First-principles data

Task: estimate the PET-OMat-S (machine-learned potential) result for ZnAlPSe (R3m).
Answer: bulk modulus 68 GPa

Task: estimate the MACE-MPA-0 (machine-learned potential) result for Lu₂Pd₂Ge (Immm).
Answer: bulk modulus 104 GPa

Q: What does PBEsol give for Sn2HfGeN4 (Cm)?
A: The bulk modulus is 94 GPa.

Task: estimate the PET-OMat-S (machine-learned potential) result for Ta₂WNb₂ (I4mm).
Answer: bulk modulus 196 GPa

Task: estimate the EAM (force field) result for CoAgCu₃ (R3m).
Answer: bulk modulus 127 GPa

Q: What does PBEsol give for V3Ta2NbC6 (P-3m1)?
A: The bulk modulus is 324 GPa.

Q: What does PBEsol give for RbCu₃Se₂ (P3̄m1)?
A: The bulk modulus is 19 GPa.

Task: estimate the PBEsol result for Au₅Al (Cmmm).
Answer: bulk modulus 165 GPa

Q: What does LDA give for InAl₂P₂Sb (I4̄m2)?
A: The bulk modulus is 70 GPa.

Q: What does PET-OMat-S (machine-learned potential) give for IrNiSi₄ (R3̄m)?
A: The bulk modulus is 157 GPa.

Q: What does EAM (force field) give for Pd₄Au (C2/m)?
A: The bulk modulus is 185 GPa.

Q: What does PBEsol give for ordered MgTe₀.₂₅S₀.₇₅ (P4̄3m)?
A: The bulk modulus is 51 GPa.

Q: What does MACE-MPA-0 (machine-learned potential) give for ZrPd₂Zn₃ (P4mm)?
A: The bulk modulus is 103 GPa.

Q: What does LDA give for ordered Hf₀.₂₅Ti₀.₇₅S₂ (R3̄m)?
A: The bulk modulus is 56 GPa.

Q: What does PET-OMAD-S (machine-learned potential) give for RuPdSi₂ (P4/mmm)?
A: The bulk modulus is 206 GPa.

Q: What does PBEsol give for WVN (P2/m)?
A: The bulk modulus is 315 GPa.